DFT results

At the HSE06+D3 level, a nanosheet of TiMo₂S₃Se₃ (space group Cm) (1 layer) shows a calculated minimum direct band gap of 0.893 eV.

According to GW (G0W0 from r2SCAN), Sr₂OsH₆ (space group Fm3̄m) has a calculated minimum direct band gap of 4.029 eV.

According to DFT-HSE06, the (110) surface of GaTaO4 (space group I41md) (11.6 Å film) has a calculated minimum direct band gap of 4.441 eV.

At the HISS level, InGa₄P₅ (space group R3m) shows a calculated minimum direct band gap of 2.361 eV.

According to DFT-HSE06, the (100) facet of CaMgGe (space group Pnma) (18.5 Å film) has a calculated minimum direct band gap of 0.565 eV.

At the OFR2 level, K5LiSb2 (space group R-3m) shows a calculated minimum direct band gap of 0.909 eV.

According to GAM, the (100) surface of SrLaGaO4 (space group I4mm) (9.6 Å film) has a calculated minimum direct band gap of 2.589 eV.

At the DFT-PBEsol level, the (101̄0) facet of Ga₃As₂Sb (space group P31m) (12.3 Å film) shows a calculated minimum direct band gap of 0.850 eV.